First-principles data

At the r2SCAN+rVV10 level, Be$_{2}$(AsO$_{4}$)(OH)·2H$_{2}$O [P2$_{1}$/c] shows a rms displacement along one axis at 0 K (Be) of 0.063 Å, a rms displacement along one axis at 0 K (H) of 0.136 Å, a rms displacement along one axis at 0 K (As) of 0.038 Å and a rms displacement along one axis at 0 K (O) of 0.065 Å. According to DFT (r2SCAN), Mg2(PO4)(OH) [Pnma] has a rms displacement along one axis at 0 K (Mg) of 0.051 Å, a rms displacement along one axis at 0 K (H) of 0.142 Å, a rms displacement along one axis at 0 K (P) of 0.039 Å and a rms displacement along one axis at 0 K (O) of 0.058 Å.